Calculated properties

hexagonal Pt3InAl2 (space group #191) / DFT (r2SCAN) / magnetization M 0.00 μB per atom
Ca2Pd3Zn (space group R-3m) / DFT-PBEsol / magnetization M 0.00 μB per atom
tetragonal HgFe2S2 (space group #139) / DFT-PBEsol / magnetization M 0.00 μB per atom
orthorhombic SrMg5Sn3 (space group #63) / DFT (r2SCAN) / magnetization M 0.00 μB per atom
tetragonal CsBiOBr2 (space group #123) / rev-vdW-DF2 / magnetization M 0.00 μB per atom
trigonal CsCu3S2 (space group #164) / hybrid DFT (HSE06) / magnetization M 0.00 μB per atom
La2ZnCoO6 (space group R-3) / r2SCAN+U / magnetization M 0.00 μB per atom
monoclinic LiCa2GeN3 (space group #15) / DFT (r2SCAN) / magnetization M 0.00 μB per atom
monoclinic KNa2B3O6 (space group #5) / DFT (r2SCAN) / magnetization M 0.00 μB per atom
tetragonal AgAuCl4 (space group #140) / r2SCAN+rVV10 / magnetization M 0.00 μB per atom
hexagonal Ca2ZnAlGe2 (space group #187) / DFT-PBE / magnetization M 0.00 μB per atom
orthorhombic CeCoSi2 (space group #63) / DFT (r2SCAN) (remark: the magnetic order is undecided) / magnetization M 0.00 μB per atom
monoclinic SiBrCl (space group #11) / r2SCAN+D4 / magnetization M 0.00 μB per atom
tetragonal LiYMo2O8 (space group #82) / r2SCAN+U / magnetization M 0.00 μB per atom
hexagonal Zr2AsTe (space group #194) / DFT (r2SCAN) / magnetization M 0.00 μB per atom
orthorhombic Ba2CaBr6 (space group #71) / DFT (r2SCAN) / magnetization M 0.00 μB per atom
monoclinic RuSb2Te (space group #14) / DFT (r2SCAN) / magnetization M 0.00 μB per atom
cubic Cs2LiAlH6 (space group #225) / r2SCAN+rVV10 / magnetization M 0.00 μB per atom
tetragonal AuPbBi (space group #107) / DFT (r2SCAN) / magnetization M 0.00 μB per atom
hexagonal Sc3TcAl3Ge2 (space group #189) / DFT (r2SCAN) / magnetization M 0.00 μB per atom
tetragonal CaMn2As2 (space group #139) / DFT (r2SCAN) / magnetization M 0.00 μB per atom
orthorhombic Na2GeSe3 (space group #36) / r2SCAN+rVV10 / magnetization M 0.00 μB per atom
orthorhombic KFeF3 (space group #65) / r2SCAN+U / magnetization M 0.00 μB per atom
rhombohedral LaTiN2 (space group #166) / r2SCAN+rVV10 / magnetization M 0.00 μB per atom
NaLa2Si2Te2 (space group R-3m) / DFT (r2SCAN) / magnetization M 0.00 μB per atom
tetragonal CaSnS2 (space group #129) / vdW-DF3-opt2 / magnetization M 0.00 μB per atom
cubic PmTmMg2 (space group #225) / DFT (r2SCAN) (remark: 4f moments left out) / magnetization M 0.00 μB per atom
rhombohedral Au3HgBi2 (space group #166) / DFT (r2SCAN) / magnetization M 0.00 μB per atom
monoclinic Sb4Te3Se3 (space group #8) / rev-vdW-DF2 / magnetization M 0.00 μB per atom
B19 NbPt / DFT (r2SCAN) / magnetization M 0.00 μB per atom
rhombohedral ThNCl (space group #166) / hybrid DFT (HSE06) / magnetization M 0.00 μB per atom
InAlTeO6 (space group P312) / DFT (r2SCAN) / magnetization M 0.00 μB per atom